Computed values

Formula  Space group  Theory  Refractive index  Double refraction
ordered Cs<sub>0.2</sub>Na<sub>0.2</sub>Li<sub>0.6</sub>Cl  Amm2, No. 38  r²SCAN, of the electrons alone, at long wavelengths  1.574  0.032
C<sub>2</sub>K<sub>2</sub>O<sub>5</sub>  Amm2, No. 38  r²SCAN, of the electrons alone, at long wavelengths  1.506  0.174